Computed values

Compound	Space group	Case	Method	Remark	Result	experiment
AlBNAs	P-6m2	-	r2SCAN+D3(BJ)+SOC	without LO-TO splitting	top optical phonon 973 cm-1	-
InCu3O2	R-3m	at 7.5 GPa	GGA-PBE	-	density of states within about 0.2 eV of the Fermi level 0.109 states/eV per atom	-
Si	Ia-3	+2% biaxial strain in the (001) plane	r²SCAN	-	theoretical band gap 0.00 eV	unstrained Si (BC8, Ia-3): band gap = 0.03 eV (direct)
PbHgSeTe	P6_3mc	+2.4% biaxial strain in the (0001) plane	GW (G0W0@PBE)	-	theoretical smallest direct gap 0.707 eV	-
GeSi4C5	I-4m2	+2.4% biaxial strain in the (001) plane, other dimensions held	GFN1-xTB (tight binding)	-	energy relative to the unstrained cell 17.77 meV/atom; mean in-plane stress, positive in tension 9.876 GPa	-
ZrSiO4	Cmmm	-	SevenNet-0 (machine-learned potential)	-	energy of formation -2.83 eV/atom	ZrSiO4 (zircon, I41/amd): formation enthalpy = -2033.4 kJ/mol
Si2N2O	Cmc2_1	at 15 GPa	HSE06@PBE	-	theoretical band gap 7.13 eV	-
AuCl	-	atomically thin sheet, -1% biaxial strain in its plane	WC	-	theoretical band gap 2.18 eV	-
NbAlC2	P3m1	-	PBEsol+SOC	-	density of states within about 0.2 eV of the Fermi level 0.165 states/eV per atom; mean Fermi velocity 4.115 10⁵ m/s	-
Li3Zn	Fm-3m	on the lattice of Li3Au	GGA-PBEsol	doubtful	mean distance to the nearest neighbour 2.709 Å; mean distance from the Zn site to its 8 nearest neighbours 2.709 Å	-
WS3	P-42_1m	at 1 GPa	optB88-vdW	-	volume 28.8 Å³/atom	-
Sc2GaAlO6	P-6m2	-	GGA-PBEsol	-	lattice constant a 3.257 Å; lattice constant c 11.62 Å; density 4.397 g/cm³; mean distance to the nearest neighbour 1.939 Å	-